{"compound": "YAG (Y3Al5O12)", "system": "Cr substitutional on Al, at the 16a Wyckoff position with 6 O nearest neighbours, average distance 1.92 Å", "method": "HSE06", "d_min(Cr–O), q = -1 [Å]": 2.03, "off-center displacement of Cr (charge state -1) [Å]": 0.00}